* ZnTe with 10% CdTe, doped with 10^19.3 cm⁻³ Li, grown at 1000 °C with anion share 0.2: VASP (PBEsol with hybrid band edges) log10 of the hole concentration in cm⁻³ 17.57, log₁₀ of the charge carried by compensating defects in e per cm³ 18.94, log₁₀(solubility/cm⁻³) 21.12, chemical-potential supersaturation -0.337 eV
* LaPt3S4 [Pm-3n]: r2SCAN+rVV10 computed E_g 0.0 eV
* Br|Si2|CH3 at −1% strain with 19×10¹² electrons per cm²: our DFT code (LDA, rigid bands) Stark-effect gap shift ΔE_g 23 meV, capacitive equivalent oxide thickness (CET) 1.41 nm
* layer of lonsdaleite-structure carbon of thickness 20 µm containing 4×10¹⁵ dopant atoms per cm³: VASP (mBJ) (remark: an upper limit) log10 tunnel current at BV -20 A/cm²
* SrTl2XeS2(0001) surface [P3m1]: band alignment in G0W0 (on r2SCAN's bands) G0W0 ionization potential of the most stable surface 4.65 eV, E_vac − E_CBM (G_0W_0) 2.63 eV
* GaPt(20-21) surface [P63/mmc]: r2SCAN E_vac − E_F 4.5 eV
* LuGa3 [Pm-3m]: r2SCAN ρ 8.84 g cm⁻³, energy above the lowest-energy combination of other phases -25 meV per atom, cohesive energy of the solid 3.71 eV atom⁻¹, DOS(E_F) 0.41 per eV per atom
* diamond C(111) surface with 2/3 ML H and 1/3 ML OH at a strain of −1%: HSE06 surface ionization potential 4.39 eV